Calculated properties

reaction Rh(C2H4)2(acac)* → Rh(C2H4)2* + acac* on Rh(111) precovered with 10.2 Si per nm², 1.57 nm² cell, acac: acetylacetonate by harmonic transition-state theory on RPBE//rev-vdW-DF2 (remark: the surface itself rearranges; a bond is so stretched that an adsorbate may be little more than its pieces; an adsorbed state may be short-lived; the saddle has no imaginary mode on a rigid slab; may be too fast, as any rise to the separated fragments isn't counted) -> log10(k_1/s⁻¹), forward step, T = 200 °C 13.0, log10(k_1/s⁻¹), forward step, T = 300 °C 13.1, log10(k_1/s⁻¹), forward step, T = 400 °C 13.1
O vacancy with added F near the interface of amorphous Al2O3 on β-Ga2O3(-201), at a depth of 1.0 Å in amorphous Al2O3 from interface 2 by HSE06 (remark: one site in one model) -> net spin polarization N↑ − N↓ in charge state +1 0.00 μ_B, shortest bond length of the F atom, to Al, charge state +1 1.831 Å, Q(F) from IAO analysis, charge state +1 -0.50 e